Computed values

crystal, space group, case, functional, result
K6Si2O7, P21/c, +4.5% biaxial strain in the (100) plane, DFT (PBE), E_strain 15.27 meV/atom; mean in-plane stress (negative in compression) 3.042 GPa
In3Ga2AlP6 (indium gallium aluminum phosphide), "P3m1, #156", ε_biax = +1.2% in the (0001) plane, DFT (PBEsol), E_strain 3.042 meV/atom; mean in-plane stress (negative in compression) 1.840 GPa
mercuric telluride, "P3221, #154", -1.5% uniaxial deformation along [1-100], DFT (PBEsol), E_strain 0.731 meV/atom; applied uniaxial stress (σ > 0 for tension) -0.512 GPa
ordered ZnSn0.5Si0.5O3, "R3, #146", ε_biax = +2.4% in the (0001) plane, PET-OMAD-S (machine-learned potential), E_strain 15.08 meV/atom; mean in-plane stress (negative in compression) 9.598 GPa